Calculated properties

Within SOGGA, a neutral Si vacancy (5-fold site) in La2Ir4CuSi3 (P-4m2) (30-atom cell) is found to have a DOS within ~0.4 eV of EF of 0.484 states/eV per atom.

Within hybrid DFT (HSE06), the Hf₃Se₄ (110) surface (C2/m) (film thickness 13.7 Å) (remark: doubtful: it includes the strain energy of another functional's geometry) is found to have a surface energy per unit area of 0.76 J/m^2.

the ZnMnCr₂F₈ (100) surface (C2/m) (film thickness 6.8 Å) was studied in HISS (remark: not the ground state), where its VBM depth below vacuum equals 4.86 eV.

Within MS-PBEl, Tl substituting for Al in MnAl12 (Im-3) (4.17% Tl) is found to have a DOS within ~0.4 eV of EF of 0.302 states/eV per atom.

Within vdW-DF, Ga₃Y₂LaN₆ (C2) is found to have an effective mass of electrons of 0.72 m_e.

Cu₂MoTi₃ (P4/mmm) was studied in DFT (PBEsol), where its bulk modulus B equals 152 GPa.

the copper silver sulfide (100) surface (Pnma) (film thickness 11.9 Å) was studied in DFT (PBEsol), where its conduction band minimum below the vacuum level equals 3.22 eV.

Within hybrid DFT (HSE06), Sn₂Ni₃Zr₂ (R3m) is found to have a DOS within ~0.4 eV of EF of 0.260 states/eV per atom.

NiRb₂Br₄Cl₂ (I4/mmm) was studied in PBEsol+DMFT, where its maximum dynamically screened moment of a d shell in the paramagnetic state equals 0.000 μB and its largest instantaneous d-shell moment m_inst equals 1.131 μB.

the Cd₃S₂Te (112̄0) surface (P3m1) (film thickness 10.7 Å) was studied in DFT (PBEsol), where its conduction band minimum below the vacuum level equals 4.28 eV.

A nanosheet of ordered MoS₀.₅Te₁.₅ was studied in DFT (LDA) (remark: doubtful), where its VBM depth below vacuum equals 5.47 eV.

A lead substitutional on aluminum (PbAl) (site 1 of 2) in ordered Ga₀.₄Al₀.₆N (I4̄m2) (1-in-15 replacement) was studied in DFT (r2SCAN), where its ΔE_sub equals 6.63 eV.

The (010) surface of HNiOCl (R3m) (6.5 Å film) was studied in SevenNet-l3i5 (machine-learned potential), where its surface energy per unit area equals 0.46 J/m^2.

Within rev-vdW-DF2, a nanosheet of MoFeO₄Cl (P4/nmm) (2L) (remark: not the ground state) is found to have an energy of cleavage of 0.39 J/m^2.

Within PBEsol+D3, Ga₂MgGeN₄ (I4̄2m) is found to have a harmonic average of the effective mass of holes over crystal directions of 0.502 m_e.

Within DFT (LDA), a nanosheet of titanium(IV) telluride (R3̄m) (4L) is found to have a DOS within ~0.2 eV of EF of 0.506 states/eV per atom.

Within r2SCAN+SOC, the RhSrAs (001) surface (P2₁3) (film thickness 6.5 Å) is found to have a work function φ of 3.27 eV.

A scandium substitutional on zinc (ScZn) in kesterite-type ZnCu₂GeTe₄ (1-in-4 replacement) was studied in DFT (r2SCAN), where its ΔE_sub equals -0.99 eV.

Within DFT (r2SCAN), a ruthenium substitutional on lithium (RuLi) in alpha-dilithium oxide (1-in-32 replacement) is found to have a computed energy of the lowest unoccupied state relative to the highest occupied state of 1.669 eV.

the Ir₃Nb (101̄0) surface (P6₃/mmc) (film thickness 9.6 Å) was studied in r2SCAN+SOC, where its DOS within ~0.2 eV of EF equals 0.812 states/eV per atom.

Within DFT (PBEsol), a neutral gallium-on-indium antisite defect (GaIn) (site 1 of 6) in GaIn₆P₆Sb (Cm) (42-atom cell, chemical potentials of the pure elements) (remark: doubtful: it relaxed to a cell whose proportions differ from the given one's by over 8%) is found to have an E_form of -0.22 eV.

The (110) surface of AgCuSn (F-43m) (6.4 Å film) was studied in optB86b-vdW (remark: doubtful: it includes the strain energy of another functional's geometry), where its surface energy per unit area equals 0.97 J/m^2.

Within DFT (r2SCAN), MgBa₂B₂S₆ (C2/m) is found to have an effective mass of electrons of 0.71 m_e.

In₃Pt₂La₃ (P6̄2m) was studied in optPBE-vdW, where its computed Eg equals 0.00 eV.